Simulation summary

When B-site Be in BiBO3 (P21/c, No. 14) is calculated with r2SCAN with HSE06 band edges (remark: further charges may be stable), the zero-phonon transition energy for electron capture by the q = 0 defect is 4.04 eV, the Franck–Condon relaxation energy on electron trapping by the 0 charge state is 1.31 eV, the mean phonon energy of the q → q − 1 electron-capture transition with q = 0 is 57 meV, the lower limit of the Huang-Rhys parameter for electron capture at q = 0 is 23.0, the classical CC-diagram barrier to nonradiative electron trapping by a defect of charge 0 is 1.43 eV and the peak emission energy E_em for electron capture at charge 0 (if radiative) is 2.73 eV. When the Te vacancy in potassium lanthanum telluride (KLaTe2) (R-3m, No. 166) is calculated with r2SCAN+rVV10 with HSE06 band edges (remark: further charges may be stable), the zero-phonon energy for hole capture at a centre of charge +1 is 1.32 eV, the lattice reorganization energy λ (h⁺ capture, initial q = +1) is 0.56 eV, the average phonon energy ⟨ħω⟩ for hole trapping at a defect of charge +1 is 14 meV, the lower bound on the Huang–Rhys factor S for hole capture in charge state +1 is 41.5, the ΔE_b (classical, nonradiative hole capture, q = +1) is 0.25 eV and the emission peak energy for radiative hole capture in charge state +1 is 0.75 eV.